* orthorhombic sodium fluoborate, (0 0 1) surface, 10.4 Å film: SevenNet-l3i5 (machine-learned potential) γ_surf 0.2 J/m²
* PdSeS (Pca21), (100) surface, 5.8 Å film: DFT-r2SCAN (remark: doubtful: it includes the strain energy of another functional's geometry) γ_surf 0.4 J/m²
* ZrTiO4 (P21/m), (010) surface, 3.8 Å film: AM05 (remark: doubtful: it includes the strain energy of another functional's geometry) γ_surf 0.4 J/m²
* HfMoSi (Pnma), (0 1 0) surface, 6.9 Å film: DFT-PBE (remark: doubtful: it includes the strain energy of another functional's geometry) γ_surf 2.6 J/m²
* CoNiGeSi (P21), (001) surface, 13.8 Å film: SevenNet-l3i5 (machine-learned potential) γ_surf 0.8 J/m²
* CaMn₂Pb₂ (I4/mmm), (1 0 0) surface, 6.8 Å film: DFT-PBE (remark: not the ground state) γ_surf 0.8 J/m²
* Cs2Te (Pnma), (001) surface, 11.4 Å film: DFT-PBEsol γ_surf 0.2 J/m²
* CoPdSi₂ (P2₁), (0 0 1) surface, 9.2 Å film: DFT (LDA) (remark: doubtful: it includes the strain energy of another functional's geometry) γ_surf 1.8 J/m²
* HfGeO4 (I41/a), (001) surface, 10.6 Å film: DFT-PBEsol (remark: doubtful: it includes the strain energy of another functional's geometry) γ_surf 1.2 J/m²
* Ti₄NbN₅ (Immm), (0 0 1) surface, 7.5 Å film: DFT-PBEsol γ_surf 3.0 J/m²
* AgCuSn (I4/mmm), (0 0 1) surface, 12.8 Å film: DFT (LDA) (remark: doubtful: it includes the strain energy of another functional's geometry) γ_surf 0.7 J/m²
* SnSi₂CGe₂ (I4̄m2), (1 0 0) surface, 5.5 Å film: PET-OMAD-S (machine-learned potential) γ_surf 0.8 J/m²
* Zr₄CoAu (I422), (1 0 0) surface, 6.7 Å film: EAM (force field) γ_surf 1.3 J/m²
* W2MoN3 (P-62m), (10-10) surface, 12.9 Å film: DFT-PBE γ_surf 1.9 J/m²
* WMoGeSi₃ (Amm2), (0 1 0) surface, 6.8 Å film: WC (remark: doubtful: it includes the strain energy of another functional's geometry) γ_surf 2.3 J/m²
* theta-aluminium oxide, (1 0 0) surface, 11.6 Å film: rigid-ion Morse (force field) γ_surf 1.7 J/m²; vs experimental value: Al2O3 (phase not stated): mean surface energy = 0.905 J/m² (face)
* HfWO₄ (Cmmm), (0 1 0) surface, 3.5 Å film: DFT-r2SCAN (remark: doubtful: it includes the strain energy of another functional's geometry) γ_surf 1.3 J/m²
* VPt3 (Pm-3m), (111) surface, 6.8 Å film: DFT-PBEsol (remark: doubtful: it includes the strain energy of another functional's geometry) γ_surf 2.3 J/m²
* ordered Hf₀.₅Zr₀.₅O₂ (P2₁/m), (0 1 0) surface, 5.4 Å film: DFT-PBEsol γ_surf 1.8 J/m²
* karelianite (vanadium trioxide), (0001) surface, 7.1 Å film: DFT-PBEsol (remark: doubtful) γ_surf 1.8 J/m²
* PtNiSi₂ (Pmn2₁), (1 0 0) surface, 5.2 Å film: DFT-PBEsol (remark: doubtful: it includes the strain energy of another functional's geometry) γ_surf 2.0 J/m²
* α-rhombohedral boron, (0001) surface, 4.2 Å film: TPSS (remark: doubtful: it includes the strain energy of another functional's geometry) γ_surf 3.5 J/m²
* rock-salt MgS (Fm-3m), (110) surface, 11.0 Å film: PBE+D3(BJ) (remark: doubtful: it includes the strain energy of another functional's geometry) γ_surf 1.4 J/m²
* ordered Ba₀.₅Ca₀.₅ (Pm3̄m), (1 1 0) surface, 13.1 Å film: WC γ_surf 0.6 J/m²